crystal & case & method & remark & result \\
\hline
amorphous SiO$_{2}$ with 4.1×10¹⁴ OH/cm² & reaction FC6H4NH2 → C6H5FN* + H* (by N-H scission, opening one of the surface's Si-O bonds), 1.45 nm² periodic slab, gas held at 10 Pa & transition-state theory on r²SCAN+rVV10 & this method missed its lab check on sticking probabilities; one patch of a glass that a learned potential made; the product can fall back, so it assumes a further step that takes 1 s; the slab has a lower form; with estimated vibrations & log10(r$_{net}$ / s⁻¹) per site at 150 °C, competing reactions neglected -10.2; log10(r$_{net}$ / s⁻¹) per site at 250 °C, competing reactions neglected -10.0; log10(r$_{net}$ / s⁻¹) per site at 350 °C, competing reactions neglected -10.7; log10(r$_{net}$ / s⁻¹) per site at 450 °C, competing reactions neglected -11.3 \\
zircon-type ZrSiO$_{4}$ & vacancy on the zirconium sublattice, charge +1, spin 1/2, about C1 symmetry, nucleus: Si with 4 O at 1.60 to 1.70 Å, 1.7 Å from the atom with the most spin & hybrid DFT (HSE06) & the state is in doubt; the isotropic part lacks core polarization & ²⁹Si isotropic hyperfine coupling constant 32.8 MHz; ²⁹Si anisotropic hyperfine parameter b (with A∥ = a + 2b) -1.04 MHz \\